{"compound": "gas-phase dissociative electron attachment e⁻ + HNEtMe → CH2NHMe⁻ + CH3", "system": "parent molecule: ethylmethylamine", "method": "ωB97M-V//ωB97X-D3(BJ)", "remark": "not checked against measurements", "thermochemical threshold energy at 0 K [eV]": 3.96}
{"compound": "the gas-phase dissociative ionization e⁻ + TaF3(NH2) → TaF3⁺ + NH2 + 2 e⁻", "method": "PBE0-D3(BJ)//ωB97X-D3(BJ)", "remark": "not checked against measurements", "thermochemical threshold energy at 0 K [eV]": 11.89}
{"compound": "dissociative electron capture by gaseous SbO2 to give SbO⁻ and atomic oxygen", "method": "PBE0-D3(BJ)//ωB97X-D3(BJ)", "remark": "not checked against measurements", "thermochemical threshold energy at 0 K [eV]": 1.43}
{"compound": "gas-phase dissociative ionization e⁻ + MoCp(CO)2(NO) → MoCp(CO)(NO)⁺ + CO + 2 e⁻", "method": "r²SCAN-D4//ωB97X-D3(BJ)", "remark": "not checked against measurements; the double hybrid and the other functionals disagree", "thermochemical threshold energy at 0 K [eV]": 9.47}
{"compound": "gas-phase reaction e + MoOClI → MoOI + Cl⁺ + 2e", "method": "B2GP-PLYP-D3(BJ)//ωB97X-D3(BJ)", "remark": "not checked against measurements", "thermochemical threshold energy at 0 K [eV]": 17.39}
{"compound": "gas-phase reaction e + GaFI → GaI + F⁺ + 2e", "method": "B2GP-PLYP-D3(BJ)//ωB97X-D3(BJ)", "remark": "not checked against measurements", "thermochemical threshold energy at 0 K [eV]": 20.64}
{"compound": "the gas-phase dissociative electron attachment e⁻ + AsH(tBu) → As(tBu)⁻ + H", "method": "B2GP-PLYP-D3(BJ)//ωB97X-D3(BJ)", "remark": "not checked against measurements", "thermochemical threshold energy at 0 K [eV]": 1.99}
{"compound": "gas-phase dissociative electron attachment e⁻ + RuEt(CO) → Ru(CO) + C2H5⁻", "method": "r²SCAN-D4//ωB97X-D3(BJ)", "remark": "not checked against measurements", "thermochemical threshold energy at 0 K [eV]": 2.81}
{"compound": "dissociative ionization of gaseous W(CF3)F5 by electron impact to give rearranged W(CF3)F4⁺, neutral F and 2 outgoing electrons", "method": "r²SCAN-D4//ωB97X-D3(BJ)", "remark": "not checked against measurements", "thermochemical threshold energy at 0 K [eV]": 13.39}
{"compound": "reaction CHFBr(g) + e⁻ → CHF(g) + Br⁻(g)", "method": "ωB97M-V//ωB97X-D3(BJ)", "remark": "not checked against measurements", "thermochemical threshold energy at 0 K [eV]": -0.58}
{"compound": "the gas-phase dissociative electron attachment e⁻ + Mo(MeCp)2 → Mo(MeCp)⁻ + MeCp", "method": "r²SCAN-D4//ωB97X-D3(BJ)", "remark": "not checked against measurements", "thermochemical threshold energy at 0 K [eV]": 4.12}
{"compound": "ion-pair production in the gas phase (e + NiOF → NiO⁺ + F⁻ + e)", "method": "PBE0-D3(BJ)//ωB97X-D3(BJ)", "remark": "not checked against measurements", "thermochemical threshold energy at 0 K [eV]": 10.40}